Calculated properties

Within B3LYP-D4/C-PCM, the fifth intermediate in the aqueous cleavage of the Si-N bond of Si(NH2)F2-NHSiH3 (a cluster model of silicon nitride) by F⁻ (3 further explicit waters, etchant at 1 mol/L, associative path; at this point: adduct) is found to have a Si–N(leaving group) distance of 1.939 angstrom, a Si-O bond length (entering group) of 1.739 angstrom and an angle between the newly bound group and the leaving group at the reaction center of 88 °.
Interstitial O next to interstitial O in α-quartz SiO2 in P3221 (in its lowest form at each charge) was studied in HSEsol (remark: not checked against measurements), where its (-/2-) thermodynamic transition level above the valence band edge equals 5.19 eV, its ∂(ε(-1/-2) − E_VBM)/∂P equals -44 meV/GPa and its pressure coefficient of the (-1/-2) transition level relative to the conduction band, as depth below the CBM equals 148 meV/GPa.
gaseous Nb(SH)5 (name: pentakis(sulfanyl)niobium) was studied in ωB97X-D3(BJ), where its Nb partial atomic charge (Hirshfeld) equals 0.57 e, its least positive Hirshfeld charge on one sulfanyl ligand equals -0.16 e and its most positive Hirshfeld charge on one sulfanyl ligand equals -0.06 e.
the gas-phase dissociative ionization e⁻ + Rh(Me-amd)(cod) → Rh(Me-amd) + cod⁺ + 2 e⁻ (Me-amd: N,N'-dimethylacetamidinato, cod: 1,5-cyclooctadiene) was studied in PBE0-D3(BJ)//ωB97X-D3(BJ) (remark: not checked against measurements; a ground state's spin is unsure), where its reaction threshold energy from thermochemistry at 0 K equals 12.15 eV.
W at the In position next to a Ga monovacancy in IGZO in P2/m (Ga and Zn ordered in rows, charge +2, spin 1, on the In site with 6 O at a mean 2.19 Å, about C1 symmetry, nucleus: O with 2 Zn at 1.96 to 1.97 Å and 1 Ga at 2.16 Å, with the most spin) was studied in HSE, where its principal component of A(¹⁷O) with the smallest absolute value equals 39.9 MHz, its intermediate-magnitude principal value of the ¹⁷O hyperfine tensor equals 40.1 MHz, its largest-magnitude principal value of the ¹⁷O hyperfine tensor equals -154 MHz and its core spin-polarisation contribution to A_iso(¹⁷O) equals 55.3 MHz.
titanium disilicide in Fddd (stoichiometric, a < b < c) was studied in r2SCAN + transition-state theory with r2SCAN vibrations (remark: this method missed its lab check on diffusion in compounds; leaves out a mechanism that could be faster; a lower path may exist), where its activation energy for net-transport (non-tracer) diffusion of whole formula units along the a axis at 300 °C equals 4.84 eV, its lg(D∥a/(cm²/s)) for net, non-tracer transport of complete formula units, T = 100 °C equals -64.3, its lg(D∥a/(cm²/s)) for net, non-tracer transport of complete formula units, T = 300 °C equals -41.6, its lg(D∥a/(cm²/s)) for net, non-tracer transport of complete formula units, T = 400 °C equals -35.3, its D0 for net transport of whole formula units (not tracer), ∥ a equals 8 cm²/s and its activation volume for net-transport (non-tracer) diffusion of whole formula units along the a axis equals 0.72 atomic volumes.
The reaction La* + F* + Al(CH3)3(g) → La(CH3)* + AlF(CH3)2(g) at a top La atom (originally bonded to 9 F) on LaF3(0001) (1.33 nm² cell) was studied in ωB97M-V//r2SCAN+rVV10 (remark: not checked against measurements), where its reaction energy for uptake of the ligand equals 0.87 eV.
Within r²SCAN, wurtzite-structure AlN containing 4.17 at.% magnesium and 4.17 at.% silicon relative to total cations (zero stress, one Al44Mg2Si2N48 SQS supercell, best unconstrained minimum-energy path found for switching 48 f.u.) (remark: not checked against measurements) is found to have a barrier height for polarization switching of 88.6 meV per formula unit.